Task: estimate the r²SCAN-L result for USi3 in Pm-3m.
Answer: D(E) averaged from about 0.2 eV below to about 0.2 eV above EF 0.761 states/eV per atom and average Fermi velocity 4.032 10⁵ m/s

Task: estimate the DFT-PBEsol result for PbGeP2 in I-42d, No. 122 (constrained to the CdGeP2 lattice).
Answer: D(E) averaged from about 0.2 eV below to about 0.2 eV above EF 0.371 states/eV per atom

Q: What does DFT-PBEsol give for TaTi2W3Al2 in C2, No. 5?
A: The D(E) averaged from about 0.2 eV below to about 0.2 eV above EF is 1.114 states/eV per atom.

Task: estimate the DFT (LDA) result for ScCo3B2 in P6/mmm, No. 191.
Answer: D(E) averaged from about 0.2 eV below to about 0.2 eV above EF 0.505 states/eV per atom

Task: estimate the HSE06+D3(BJ) result for ZrTaSnS6 in Cm, No. 8 (ε_biax = +1% in the (001) plane, all other strains zero).
Answer: D(E) averaged from about 0.2 eV below to about 0.2 eV above EF 0.171 states/eV per atom

Q: What does DFT-r2SCAN give for In2Pb7 in P-31m (remark: doubtful)?
A: The D(E) averaged from about 0.2 eV below to about 0.2 eV above EF is 0.411 states/eV per atom.

Q: What does DFT-HSE06 give for Ti2AlC in R3m, No. 160?
A: The D(E) averaged from about 0.2 eV below to about 0.2 eV above EF is 0.250 states/eV per atom and the average Fermi velocity is 5.501 10⁵ m/s.

Q: What does DFT (LDA) give for NbMoS4 in R3m, No. 160 (remark: doubtful: the average over energy may be far from the value at the Fermi level itself, and can even change the other way)?
A: The D(E) averaged from about 0.2 eV below to about 0.2 eV above EF is 0.449 states/eV per atom.

Q: What does DFT-PBEsol give for ScPt5Pb2 in I4/mmm, No. 139?
A: The D(E) averaged from about 0.2 eV below to about 0.2 eV above EF is 0.593 states/eV per atom.

Q: What does DFT (LDA) give for Ta7In in Cmmm, No. 65?
A: The D(E) averaged from about 0.2 eV below to about 0.2 eV above EF is 0.796 states/eV per atom.

Q: What does DFT (LDA) give for KBiNb2O6 in I-42m, No. 121?
A: The D(E) averaged from about 0.2 eV below to about 0.2 eV above EF is 0.317 states/eV per atom.

Q: What does DFT-r2SCAN give for MgPb2Sn2Se5 in R3m, No. 160 (constrained to the MgPb2Sn2S5 lattice)?
A: The D(E) averaged from about 0.2 eV below to about 0.2 eV above EF is 0.032 states/eV per atom.

Task: estimate the DFT-r2SCAN result for ScTi2FeO6 in R3, No. 146.
Answer: D(E) averaged from about 0.2 eV below to about 0.2 eV above EF 0.270 states/eV per atom, spin polarization near EF -99.81 % and largest local magnetic moment (spin contribution) 3.648 Bohr magnetons

Q: What does N12 give for Mo2Ir in Cmcm, No. 63 (constrained to the Fe2Ir lattice)?
A: The D(E) averaged from about 0.2 eV below to about 0.2 eV above EF is 0.696 states/eV per atom.

Task: estimate the optB86b-vdW result for Zr4C2AsSe in P-6m2, No. 187.
Answer: D(E) averaged from about 0.2 eV below to about 0.2 eV above EF 0.397 states/eV per atom

Task: estimate the r²SCAN+SOC result for RhPt2Cu4Ni in I4/mmm, No. 139 (-1.5% isotropic strain within the (001) plane).
Answer: D(E) averaged from about 0.2 eV below to about 0.2 eV above EF 1.166 states/eV per atom, ΔE vs. the undeformed cell 3.438 meV atom⁻¹ and mean biaxial stress (tension positive) -2.861 GPa